## Cu7Pt2 (space group P-31m)
EAM (force field) results
compression modulus: 143 GPa

## Ni2RuCo7 (space group P3m1)
SevenNet-l3i5 (machine-learned potential) results
compression modulus: 201 GPa

## VS2H (space group R3m), keeping the NbS2H lattice
rVV10 results
compression modulus: 27 GPa

## WCoAs2 (space group P6_3/mmc)
HSE12s results
compression modulus: 188 GPa

## ZnMo2C (space group R-3m)
DFT-PBEsol results
compression modulus: 189 GPa

## CdGaZr4C2 (space group P-6m2)
SevenNet-l3i5 (machine-learned potential) results
compression modulus: 103 GPa

## MgCa (space group Pm-3m)
DFT-r2SCAN results
compression modulus: 27 GPa

## Sn2CoFe4 (space group R-3m)
MACE-MPA-0 (machine-learned potential) results
compression modulus: 142 GPa

## ReTiV2S8 (space group Pmm2)
rVV10 results
compression modulus: 53 GPa

## Co5Ti (space group F-43m)
EAM (force field) results
compression modulus: 166 GPa

## UMo4C4 (space group I4/m)
DFT-PBEsol results
compression modulus: 248 GPa

## TaS2 (space group R3m), at 6 GPa
HSE06+D3(BJ) results
compression modulus: 103 GPa

## RuCo4NiAl2 (space group R-3m)
PET-OMat-S (machine-learned potential) results
compression modulus: 185 GPa

## NbAlSc2O7 (space group C2/m), C2/m ordered phase, 100% dissimilar pairs
SevenNet-l3i5 (machine-learned potential) results
compression modulus: 123 GPa

## Pd3O8 (space group R-3)
MACE-MPA-0 (machine-learned potential) results
compression modulus: 87 GPa

## InPt3 (space group I4/mmm)
DFT-PBEsol results
compression modulus: 223 GPa

## SnSc3P2 (space group P6_3/mmc)
DFT-PBEsol results
compression modulus: 87 GPa

## Hg3MgTe4 (space group P-4m2)
DFT-r2SCAN results
compression modulus: 39 GPa

## AlCr2C MAX phase (space group P6_3/mmc)
DFT-HSE06 results
compression modulus: 220 GPa
measured: bulk modulus 165 GPa (MAX phase)

## InAlSi2Te6 (space group P312)
PBEsol+D3 results
compression modulus: 35 GPa

## wurtzite HgS (space group P6_3mc)
r2SCAN+D3(BJ) results
compression modulus: 61 GPa
measured: HgS (phase not stated): bulk modulus 68.6 GPa

## Pt4Ti3Mg (space group R-3m)
EAM (force field) results
compression modulus: 169 GPa

## Ir3MoSi5 (space group P3m1)
DFT-HSE06 results
compression modulus: 221 GPa

## Ag5Co (space group Cmmm)
DFT-PBEsol results
remark: not the ground state
compression modulus: 126 GPa